Simulation summary

## monoclinic HfZr3Ta2Nb2Ge4 in C2, No. 5
r²SCAN results
avg. distance from Zr to its 5 NNs: 2.805 angstrom
avg. distance from Hf to its 5 NNs: 2.803 angstrom

## Mo2SSe2Te in P3m1, on the lattice of Hf2SSe2Te
rVV10 results
mean density of states in a window of roughly ±0.2 eV centred on EF: 0.921 states/eV per atom
electron spin polarization in an energy window around EF: 64.95 %
maximum spin magnetic moment on a single atom: 1.813 μB